r2SCAN on r2SCAN+rVV10 geometries run on bare CoSi2(111), ending in a Si-Co-Si trilayer, surface Si atom (bonded to 3 Co and 2 Si, and to C of the adsorbate; 0.1 Å below the adsorbate-free surface's top heavy atom; one of 2 alike) beside intact adsorbed C2H4, coverage 0.91 per nm² finished: ground-state partial charge on Si from Bader analysis = 0.94 e, Bader atomic charge q(Si) in the core-hole final state, hole charge counted = -0.11 e
scalar-relativistic r2SCAN run on an isolated pair of neutral Sc and In atoms, lowest electronic state found, spin-unrestricted (remark: the basis may hold a barely bound electron too tightly) finished: total spin squared ⟨S²⟩ at an interatomic distance of 0.25 Å = 2.00
LDA on r2SCAN+rVV10 geometries run on freestanding (100)-oriented antipolar Pbca Hf0.5Zr0.5O2 thin film with a thickness of 6 cation layers, indexed on a 10.0 × 5.2 × 5.1 Å cell, Hf and Zr in alternate planes, with 3 H2O taken up on each face per 27 Å² cell (remark: the same calculation in r2SCAN+rVV10 missed its lab check) finished: γ_surf (mean of both faces, relative to the crystal and free H2O at 0 K) = -1.02 J m⁻², adsorption energy per H2O relative to the bare film (negative if favorable) = -1.693 eV
DFT (r2SCAN) run on zinc blende Al0.83Sc0.17N with O on 12.5% of the anion sites and compensating vacancies on 4.17% of the cation sites, stress-free, one quasi-random Al38Sc8N42O6 cell (remark: not checked against measurements) finished: ΔE vs. wurtzite (B4) = 70.1 meV per formula unit
r2SCAN on HSE06 geometries run on bixbyite diindium trioxide (space group Ia-3, no. 206), F–F defect pair (F_O–F_i), charge +1, spin 1/2, about C1 symmetry, nucleus: In with 5 O at 2.10 to 2.23 Å and 1 F at 2.16 Å, 2.23 Å from the atom with the most spin (remark: the isotropic part lacks core polarization) finished: indium-115 isotropic HFC constant = -156 MHz, b(¹¹⁵In) (A∥ = a + 2b) = 4.16 MHz
LC-ωPBE-D3(BJ)/SMD//B3LYP-D4 run on Si(NHSiH3)3-NH2 + H2O reaction in aqueous solution (H2PO4⁻-assisted Si–N cleavage, silicon nitride cluster model), 3 further explicit waters, etchant at 1 mol/L, an alternative to the lowest path found, associative path (remark: this method missed its lab check; ωB97M-V's Si-N barriers are far below those from measured etch rates) finished: ΔG‡(25 °C, largest rise from reactants or any earlier minimum) = 69.5 kJ/mol
LAK ΔSCF on r2SCAN geometries run on reduced-density amorphous InGaZnO4 (ρ = 5.53 g cm⁻³), metal atom (of those within 4 Å) whose 1s level changes most at interstitial H (charge +1) (remark: not checked against measurements; a learned potential made the glass; without the cell's charged background, about 0.2 eV higher per unit of positive charge; some sites include a lasting rearrangement of the glass) finished: In 3d core-level shift (CLS) averaged over the 7 sites with 5 O as bonded neighbours and referenced to the mean In binding energy in the defect-free film = 0.38 eV, In 3d core-level shift (CLS) averaged over the 4 sites with 6 O as bonded neighbours and referenced to the mean In binding energy in the defect-free film = -0.02 eV
DFT (r2SCAN) run on H at an interstitial site in amorphous In-Ga-Zn oxide (In:Ga:Zn = 2:2:1 at. ratio), charge -1, with H bonded to Zn at 1.59 Å, In at 2.30 Å, and 2.52 Å from the nearest O (remark: a learned potential made the glass; this method's wavenumbers just missed their lab check) finished: maximum harmonic vibrational wavenumber of H = 1610 cm^-1, Bader charge on H = -0.42 e
HSE06 ΔSCF on r2SCAN+rVV10 geometries run on gaseous tris(tert-butyl)gallium (Ga(tBu)3), Ga atom (bonded to 3 C), isolated molecule (remark: its lab check passed, but lacked some of these elements; its calibration, in a metal, may not carry over) finished: Ga 2p3/2 XPS binding energy on the vacuum scale with single-line experimental calibration = 1122.49 eV
LAK on r2SCAN geometries run on InGaZnO4 (R3m) with W on 25% of the Zn sites (3.1×10²¹ cm⁻³), crystal with Ga and Zn in separate layers, periodic array of neutral dopants, at the undoped r2SCAN lattice, site symmetry m, no spin-orbit coupling (remark: not checked against measurements; another form is close in energy, and other methods may prefer it; its carriers are neither clearly free nor bound) finished: total spin moment per impurity = 2.93 Bohr magnetons, magnetic moment of the tungsten atom = 2.05 Bohr magnetons, local magnetic moment on the neighbors of W = 0.19 Bohr magnetons
hybrid DFT (HSE06) run on elemental silicon, Nb interstitial (Nb_i), net spin 3 μB at charge +2 and 2 μB at charge +1 finished: trap level Et − Ev (+2/+1) = 0.22 eV, trap depth Ec − Et (+2/+1) = 0.92 eV [experimental value: Si (Fd-3m): defect level above the valence band = 0.18 eV (single crystal, for Nb, double donor, interstitial, DLTS)]
DFT (r2SCAN) run on interstitial F in amorphous In-Ga-Zn oxide (In:Ga:Zn = 1:3:2), charge -1, as a fluoride ion, with F bonded to Ga at 1.91 Å, Zn at 2.16 Å (remark: a learned potential made the glass) finished: highest harmonic frequency from a partial Hessian of the defect atoms only = 410 cm^-1, QTAIM charge of that F atom = -0.80 e
B2GP-PLYP-D3(BJ)//ωB97X-D3(BJ) run on gas-phase dissociative electron attachment e⁻ + AcOEt → OAc⁻ + C2H5, parent molecule: ethyl acetate (remark: not checked against measurements) finished: 0 K thermochemical limit for the reaction = 0.51 eV
DFT (PBEsol) run on 4H-carborundum (space group P63mc, no. 186), Li substitutional on C (LiC), 4H polytype, quasi-cubic (k) C site, charge -1, Li relaxed off the site, like an interstitial beside a vacancy (remark: from a small supercell, whose images affect the defect strongly) finished: d(Li–Si) for the 3rd closest Si neighboring Li or its starting site = 2.20 Å, Li–Si bond-stretching force constant (3rd closest Si atom among the neighbours of Li and of its original site) = 5.5 eV/Å², Li–Si distance (4th to 6th nearest Si among the neighbors of Li and of its initial site) = 2.43 Å, Li–Si stretching force constant for the 4th to 6th nearest Si among the neighbors of Li and of its initial site = 2.9 eV/Å², interatomic distance between Li and the 7th nearest of the silicon atoms neighboring it or its starting position = 2.81 Å, k_stretch(Li–Si) for the 7th closest Si to Li among those adjacent to it or to its initial site = 0.8 eV/Å²
LDA on r2SCAN+rVV10 geometries run on free-standing (100) slab of tetragonal (P42/nmc) ZrO2 with 8 cation layers, indexed on a 3.6 × 3.6 × 5.2 Å cell, at +1.5% biaxial strain, bare (remark: not checked against measurements) finished: parent-crystal energy at the film's strain, referenced to the bulk monoclinic P21/c phase at zero strain = 93.0 meV per cation
r2SCAN+rVV10 run on a-SiCN:H with 39 at.% H (modeled as Si36N22C28H54), one Kr atom, at one cell's bottleneck, centred 2 Å from the nearest atom of the undisturbed glass, closest contact Kr to H 2.26 Å, at the transition state (remark: the glass is a bond-switching model) finished: Kr Bader charge = 0.00 e, Δr_max of the host atoms = 0.56 Å, energy cost of deforming the glass = 0.39 eV